Formula, Symmetry, System, Method, Result
LaMg3, P63/mmc, -, r2SCAN meta-GGA, resistivity at 300 K 109.5 μΩ cm
Cd4S3Te, "Cm, no. 8", uniaxially strained by -1.5% along [100], GGA-PBEsol, lowest optical phonon at the zone centre (negative if imaginary) 28.76 cm⁻¹